First-principles data

perovskite CaZrS₃ was studied in r²SCAN, where its enthalpy of formation equals -2.04 eV/atom. RbMgBO₃ (space group P2₁3) was studied in r2SCAN (on a learned potential's structures, which DFT didn't relax again where its forces were small, with any size correction from that potential's own relaxations), where its E_m(V_Mg) equals 3.96 eV.